Calculated properties

At the SCAN level, Ge substituting for Al (site 2 of 5) in Ti2NbAl9 (space group C2/m) (1 in 27) shows an electronic density of states near the Fermi level (within about 0.4 eV) of 0.320 states/eV per atom.
At the TM level, Pt substituting for Mo in Mo2GaC MAX phase (space group P63/mmc) (1 in 16) shows an electronic density of states near the Fermi level (within about 0.4 eV) of 0.561 states/eV per atom.
At the MS-PBEl level, the (10-10) surface plane of LaRhGa (space group No. 189) (6.1 Å thin film) (remark: doubtful: it includes the strain energy of another functional's geometry) shows a specific surface energy of 1.08 J m⁻².
At the r2SCAN+rVV10 level, a neutral Se vacancy defect (Vac<sub>Se</sub>) (site 5 of 5) in Nb<sub>2</sub>Se<sub>9</sub> (space group No. 15) (in the selenium-rich limit, using a cell of 44 atoms) (remark: doubtful: it includes the strain energy of another functional's geometry) shows an E<sub>f</sub> of 1.01 eV.
At the r2SCAN meta-GGA level, the (100) surface of Hf2CuIn (space group I4/mmm) (4.4 Å film) shows an ionization energy of 4.09 eV.
At the PET-OMat-S (machine-learned potential) level, I on the Te site (I<sub>Te</sub>) (next to 1 Sn, 1 Ti and 1 Zr) in Zr<sub>2</sub>TiSnTe<sub>8</sub> (space group No. 10) (1/16 substitution) (remark: doubtful: it includes the strain energy of another functional's geometry) shows a substitutional energy of -0.60 eV.
According to rigid-ion Morse (force field), Sr<sub>3</sub>CaZr<sub>4</sub>O<sub>12</sub> (space group No. 6) has a cell volume per atom of 13.8 A^3/atom.
According to r2SCAN+D3(BJ), a 2D slab of Na<sub>2</sub>HfI<sub>6</sub> (space group No. 148) (1 ML) has an ionization energy of 6.80 eV.
According to HSE06 hybrid DFT, a sheet of SrInBF6 (space group P1) (2 layers) has a m<sub>e</sub>* of 0.64 m_e.
At the GGA-PBEsol level, Sb on the Mo site (Sb<sub>Mo</sub>) in MoP<sub>2</sub> (space group No. 36) (1/12 substitution) shows a substitutional energy of 5.13 eV.
According to DFT-LDA, a neutral Al interstitial in URuAl (space group P-62m) (27-atom cell, from the pure elements) (remark: doubtful: it includes the strain energy of another functional's geometry) has an E<sub>f</sub> of 0.34 eV.
At the r2SCAN meta-GGA level, the (100) surface of BaSiTe3 (space group P-1) (5.6 Å film) shows a mean nearest-neighbour distance of 2.697 angstrom, a slab thickness d between the centres of the outermost atoms of 3.522 angstrom and a minimum distance between any two atoms of 2.479 angstrom.